crystal & symmetry & system & theory & remark & result \\
\hline
tetragonal BaLaCuO$_4$ & #107 & neutral vacant O site (VO) (next to 1 Cu and 1 La), 35-atom cell & r²SCAN & - & largest displacement magnitude among host-lattice atoms 0.209 angstrom \\
monoclinic SnGeO$_4$ & #12 & - & HSE06 & - & computed band gap 4.1 eV \\
tetragonal In$_5$AlSb$_6$ & #115 & neutral vacant Sb site (VSb) (site 3 of 3), 24-atom cell & HSE06 & - & computed largest E$_g$ near the Fermi energy 0.343 eV; computed occupied-unoccupied gap 0.000 eV \\
InGaSSe & P2/m & - & r²SCAN & doubtful: it relaxed to a cell whose proportions differ from the given one's by over 8% & heat of formation -0.6 eV atom⁻¹ \\